At the HISS level, one F atom replacing one O atom in amorphous Ga-Zn oxide (Ga:Zn atomic ratio 1:1) (in place of an O atom that had two Ga neighbors at 1.83 and 1.84 Å and one Zn neighbor at 1.98 Å) (remark: a learned potential made the glass; not checked against measurements; one site in one model) shows a transition level (+1/-1) below E_c of 0.22 eV.

At the transition-state theory on HSE06-D3(BJ)//r2SCAN+rVV10 level, the reaction Ru(chd)(CO)3 → Ru(chd)(CO)2* + CO (Ru(chd)(CO)3 = tricarbonyl(1,3-cyclohexadiene)ruthenium) at a full inhibitor layer of acetylacetone (enol) (bound by Hacac + NH2* → C5H7O2* + NH3; 3.4 per nm²) on amorphous Si3N4 with 4.3 NH2 and 4.3 NH per nm² (1.16 nm² cell, gas at 10 Pa) (remark: not checked against measurements; from a constrained structure, not a true saddle; its edge-sharing tetrahedra may be unusually reactive; one patch of a glass that a learned potential made; the final products' energy is unknown; the slab has a lower form; with estimated vibrations) shows a common logarithm of the net per-site reaction rate in s⁻¹ at 150 °C, competition from other reactions ignored of -62.1, a common logarithm of the net per-site reaction rate in s⁻¹ at 250 °C, competition from other reactions ignored of -50.4 and a common logarithm of the net per-site reaction rate in s⁻¹ at 350 °C, competition from other reactions ignored of -42.4.

At the r2SCAN+rVV10//rev-vdW-DF2 level, CH2NH2_ads on ruthenium (10-15) (remark: the same calculation in rev-vdW-DF2 missed its lab check) shows an energy of formation from CH4(g), NH3(g) and H2(g) of -0.33 eV.

At the rev-vdW-DF2//r2SCAN+rVV10 level, the reaction O-[C3H9Si]* + MoCl5 → O-MoCl4* + [C3H9Si]Cl at a full inhibitor layer of (dimethylamino)trimethylsilane (bound by SiMe3(NMe2) + H* → SiC3H9* + C2H7N; 2.5 per nm²), less one molecule per cell, on model ruthenium native oxide, disordered RuO2 on Ru(0001), OH density 3.8 per nm² (1.57 nm² of surface per supercell) (remark: not checked against measurements; a surface atom is drawn up, over an unknown barrier; its electronic state is in doubt; one patch of a glass that a learned potential made; other bonds change too) shows a ΔE, separated reactants → adsorbed products of -0.67 eV and a ΔE_r for non-interacting reactants going to non-interacting products of -1.32 eV.

According to RPBE, cubic NiAl (Pm-3m) (uniaxial tension along [100] superimposed on a constant hydrostatic pressure of 4 GPa, other stress components relaxed, stress and strain relative to the hydrostatic state) has a true stress at 30% tensile strain of 18.4 GPa, a true stress at 32.5% tensile strain of 21.4 GPa, a true stress at 35% tensile strain of 24.5 GPa and a true stress at 37.5% tensile strain of 27.4 GPa.

According to r2SCAN+rVV10//rev-vdW-DF2, the reaction SiH4* → SiH3* + H* on Si-terminated tetragonal MoSi2(112) precovered with 16.9 Si per nm² (1.24 nm² cell) (remark: the same calculation in rev-vdW-DF2 missed its lab check on clean surfaces' barriers; the surface itself rearranges; the layer rearranges into a lower form than its reference; the layer has a lower arrangement that the search missed; counts from the reactant's rearranged layer) has a reaction barrier measured from the adsorbed reactant of 0.45 eV and a reverse activation energy relative to the separately adsorbed products of 1.98 eV.

According to RPBE//r2SCAN+rVV10, the etch step H2O2(g) → H2O (near the surface, with no covalent bond to it) + O (on a further Si and its neighbour Si), with the surface's Si-Si parted (the first reaction of H2O2 near the Si-Si dimer bond of (*Si)2(*SiH)SiH; biaxially strained by +2%) on Si(100)-2×1 with the dangling bond of every dimer atom saturated by one H (simulation box with 1.23 nm² in-plane area) (remark: not checked against measurements) has a reactant adsorption energy (negative if bound) of 0.11 eV and an energy change on forming the product from the separated reactants of -3.97 eV.

According to ωB97X-D3(BJ), gaseous HCOOH⁺ (doublet, cation of: formic acid) has a ZPE correction of 0.885 eV, a lowest harmonic wavenumber ν̃_min of 494 cm^-1 and a harmonic wavenumber of the highest-frequency mode of 3637 cm^-1.

According to LDA, tetragonal (P42/nmc) HfO2 doped with 12.5 at.% Ce (cation basis) (zero stress, one Hf28Ce4O64 special quasirandom structure (SQS)) (remark: the same calculation in r2SCAN+rVV10 missed its lab check; the tetragonal cell is distorted, and is tetragonal only on average) has a one third of the trace of the static dielectric tensor at fixed strain of 26.8, a lowest principal clamped static permittivity ε^S of 23.8, a median principal value of the static relative permittivity tensor, constant strain of 27.7 and a largest principal static relative permittivity ε^S of 28.9.

At the DD-r2SCAN level, hydrogen at an interstitial site (H_i) in cubic Cu2O (Pn-3m) (lowest-energy structure on the migration pathway) (remark: not checked against measurements) shows a min eig(P_ij), elastic dipole tensor, q = +1, E_F − E_VBM = 0 (positive for expansion) of 0.3 eV, a second-largest principal value of the elastic dipole tensor P_ij at q = +1 with the Fermi level at the valence band edge (positive sign for expansion) of 0.3 eV and an elastic dipole tensor, max. principal value (q = +1, E_F at VBM, > 0 for expansion) of 1.8 eV.

At the PBE0-D3(BJ) level, gaseous [ScPh3]2 shows a shortest centre–ligand Sc–C bond length of 2.193 Å, a maximum Sc-C distance between the central atom and its ligands of 2.634 Å, an intrinsic atomic orbital (IAO) charge of the central Sc atom of 1.26 e, a QTAIM charge on the central Sc of 1.89 e and an internuclear distance between the central atoms of 3.897 Å.

At the HSE06 on r2SCAN+rVV10 geometries level, ZrO2:(Ga,F) in the polar Pca2₁ phase, 12.5% cation-site Ga and 6.25% anion-site F (zero pressure, single Zr28Ga4O60F4 SQS realization, uniform (no nucleation or domain walls) switching via Pbcm with through-plane O displacement past the cations) shows a calculated electronic band gap (at the transition state) of 5.35 eV.

At the r2SCAN+rVV10 level, substitutional Sc on the Al site with a paired N vacancy at the 180° domain boundary on the (10-10) plane in wurtzite AlN (zigzag polarity-inversion boundary IDB*, defect charge +1, crystal coordinates (0.333, 0.667, 0) and (0.333, 0.667, -0.5) on the nonpolar parent's axes, one defect per 93 Å² of interface) shows a smallest Sc bond length, most stable domain-wall configuration of 2.01 Å, a QTAIM (Bader) net charge of Sc at its lowest-energy position at the domain wall of 1.87 e, a shortest Sc bond length in the preferred domain of 2.01 Å and a Bader charge on Sc in the energetically favored domain of 1.80 e.

According to r2SCAN+rVV10, a single Al adatom on bare Ti-terminated TiN(111) (remark: this method missed its lab check on metal adatoms; the slab's magnetism may be an artefact) has an energy of adsorption from the free atom (negative for stable adsorption) of -3.814 eV.

At the optB88-vdW//rev-vdW-DF2 level, the reaction NiCl2* + SiI3* → NiCl* + SiClI3* on Si-terminated NiSi2(111) (remark: the same calculation in rev-vdW-DF2 missed its lab check; only an estimate, as no saddle converged; the top lies below the separated reactants or products) shows an activation energy relative to the separately adsorbed reactants of 0.24 eV.

At the ωB97M-V/SMD//B3LYP-D4 level, the breaking of the Ge-Si bond in a cluster model of SiGe, Ge(OH)3-SiH3, on reaction with HF2⁻ in the aqueous phase (3 additional explicit water molecules, 1 M etchant, associative mechanism) (remark: this method missed its lab check; ωB97M-V's barriers for Ge and SiGe are far above those from measured etch rates) shows a ΔG‡ component at 25 °C from the electronic energy in vacuum of -3.1 kJ mol⁻¹, a continuum solvation contribution to the Gibbs energy of activation at 25 °C of 113.8 kJ mol⁻¹, a ZPE correction to the activation free energy at 25 °C of -7.4 kJ mol⁻¹, a thermal enthalpy correction to ΔG‡ (excluding ZPE) at 25 °C of -4.7 kJ mol⁻¹ and an entropic contribution (−TΔS‡) to the Gibbs free energy of activation at 25 °C of 63.1 kJ mol⁻¹.

According to LAK on r2SCAN geometries, a Ga atom (neighbours O at 1.85, 1.89 and 1.90 Å; H at 1.66 Å; nearest metal Ga at 2.75 Å; 1.66 Å from the defect) at an O vacancy holding one H (charge 0; as H on metal; the missing O was bonded to 3 Ga; nearest metals Ga at 1.8 Å, Ga at 1.9 Å, Ga at 2.2 Å, Ga at 3.3 Å and In at 3.9 Å) in a-In-Ga-O (cation ratio In:Ga = 1:5) (remark: not checked against measurements; a learned potential made the glass; the structure isn't a minimum in HSE06; the isotropic part lacks core polarization; this form is never the stable one in HSE06) has an isotropic ⁶⁹Ga hyperfine interaction A_iso of 197 MHz, a ⁶⁹Ga principal HFCC (smallest in magnitude) of 180 MHz, a principal value of A(⁶⁹Ga) with the second-largest magnitude of 181 MHz and a ⁶⁹Ga hyperfine tensor eigenvalue of greatest magnitude of 231 MHz.

At the r2SCAN level, a Zn atom (with a share of the trapped electrons; neighbours O at 2.00, 2.05 and 2.46 Å; nearest metal Zn at 2.51 Å; 1.84 Å from the defect) at an O vacancy (charge 0; the missing O was bonded to 2 In and 2 Zn; nearest metals Zn at 1.7 Å, Zn at 1.8 Å, In at 2.4 Å, In at 2.7 Å and Zn at 2.7 Å) in amorphous InGaZnO_x (In/Ga/Zn molar ratio 5/1/3) (remark: a learned potential made the glass) shows an excess s-electron population in the atomic sphere over that of the same atom in the absence of the defect of 0.09.

At the B2GP-PLYP-D3(BJ)//ωB97X-D3(BJ) level, the gas-phase ion-pair formation e⁻ + AlMe2(NMe2) → AlMe(NMe2)⁺ + CH3⁻ + e⁻ (remark: not checked against measurements) shows a thermodynamic energy threshold E_thr at 0 K of 9.74 eV.

According to CCSD(T)//PBE0-D3(BJ), the gas-phase reaction LaF3 + H2O → LaF2(OH) + HF (remark: not checked against measurements) has a reaction enthalpy at 298 K of 55.7 kJ mol⁻¹.

According to ωB97M-V//ωB97X-D3(BJ), gaseous GeCl(OH)3 (name: chlorotrihydroxygermane) has a change in cation energy upon geometry optimization from the neutral structure of -0.92 eV.

At the rev-vdW-DF2 level, the Rh(CH3)Cl2* + H* → RhCl2* + CH4* step on the (111) surface of Rh (remark: this method missed its lab check) shows an activation energy relative to the separately adsorbed reactants of 0.59 eV.

According to optB88-vdW//r2SCAN+rVV10, the reaction MoO2Cl2 → MoO2Cl* + Cl* at a full inhibitor layer of acetylacetone (enol) (bound by Hacac → C5H7O2* + ½ H2; 2.7 per nm²), less one molecule per cell, on clean (111) facet of Cu (1.48 nm² of surface per supercell) (remark: not checked against measurements; from a constrained structure, not a true saddle; the inhibitors move aside, over an unknown barrier) has a transition-state energy relative to the separated reactants of -1.54 eV and a shift of the transition-state energy by the inhibitor, inhibited less uninhibited surface, each at its best site of -0.75 eV.

At the r2SCAN level, an O atom (bonded to 3 In and 1 Ga at 1.92 to 2.27 Å) in amorphous InGaZnO_x (In/Ga/Zn molar ratio 4/2/3) (quenched structure 3, no defects) (remark: such values missed their lab check; a learned potential made the glass) shows a C_Q (e²qQ/h) of ¹⁷O of -2.00 MHz and an electric field gradient asymmetry parameter of 0.79.

At the r2SCAN ΔSCF on r2SCAN+rVV10 geometries level, an O atom (bonded to O and Al of the surface) of reacted atomic O (turned into HO2 (with OH from the slab, on Al)) on amorphous Al2O3 with 7.2 OH per nm² (coverage 0.90 per nm²) (remark: one small patch, and a learned potential made the glass; the surface is metastable, as it has a lower form; other products may be lower) shows an O 1s XPS shift due to initial-state effects, measured from the substrate's own peak of 0.68 eV.

According to ωB97M-V/SMD//B3LYP-D4, the wet-etch step in which aqueous F⁻ breaks the Sc-O bond of the Sc2O3 cluster model Sc(OH)F(H2O)-OSc(OH)2(H2O) (1 M etchant, 3 more waters treated explicitly, bond from the metal to the incoming group forms first) (remark: this method missed its lab check; includes the metal's uptake of water; the metal may hold too few waters; forms with a further bridge, which can be much lower, were left out) has a G(reactant complex) − G(separated reactants) at 25 °C of -61.1 kJ mol⁻¹, a Gibbs free energy of the first transition state (Sc-F bond formation) relative to the separated reactants at 25 °C of -28.3 kJ mol⁻¹, a ΔG(INT) relative to isolated reactants (bond unbroken, new metal-bound group other than H₂O, T = 25 °C) of -89.8 kJ mol⁻¹, a Gibbs free energy change ΔG on going from the separated reactants to the second TS (Sc–O scission) at 25 °C of -37.3 kJ mol⁻¹ and a Gibbs free energy of the product complex relative to the separated reactants at 25 °C of -64.2 kJ mol⁻¹.

According to r2SCAN, Ti on Ga's site in beta-Ga2O3 (C2/m) (in its lowest form at each charge) (remark: the supercell may bias an open shell's anisotropy; not checked against measurements) has a biaxial strain coefficient of the formation energy, (001) plane, tensile strain positive, charge state q = 0 of -68 meV/% and a dE_f/dε (uniaxial stress ∥ [100], tensile ε > 0, q = 0) of -5 meV/%.

At the ωB97M-V//ωB97X-D3(BJ) level, F⁻ production by DEA to gas-phase VOF2 with VOF as the neutral fragment (remark: not checked against measurements; unsure, as CCSD(T) disagrees) shows a thermodynamic energy threshold E_thr at 0 K of 2.12 eV.

At the r2SCAN level, N on O's site in amorphous InGaZnO4 (cooled at 270 K/ps) (at an O site originally bonded to Zn at 2.00 Å, Zn at 2.00 Å, In at 2.09 Å, Ga at 2.26 Å, Fermi level at the conduction band minimum, against ½N2 and ½O2) (remark: a learned potential made the glass; not checked against measurements, and a related check on crystals missed; one site in one model; includes a lasting rearrangement of the glass) shows a defect formation energy, q = +1 of 4.66 eV.

According to optB88-vdW//rev-vdW-DF2, an adlayer of acac on Al-terminated θ-CuAl2(001) (1.46 nm² cell, acac: acetylacetonate) (remark: not checked against measurements) has a coverage-dependent average formation energy per adsorbate, θ = 0.7 nm⁻², relative to CH4, H2O and H2 in the gas phase of 2.19 eV.

According to r2SCAN, an O vacancy in amorphous In-Ga-Zn oxide (In:Ga:Zn = 1:3:2) (168-atom sample no. 4) (remark: a learned potential made the glass; not checked against measurements; the RPA puts such levels lower in energy; corrected for the glass's own relaxation) has a thermodynamic (+2/0) level measured downwards from the conduction band minimum, with the site optimized separately for each charge state of -0.13 eV.

According to r2SCAN, antipolar orthorhombic (Pbca) HfO2 with Se on 6.25% of the anion sites (no applied stress or strain, modeled with a Hf32O60Se4 cell) (remark: not checked against measurements) has a pseudocubic lattice parameter, shortest axis of 5.083 Å, an intermediate pseudocubic lattice constant of 5.141 Å and a largest pseudocubic lattice parameter of 5.328 Å.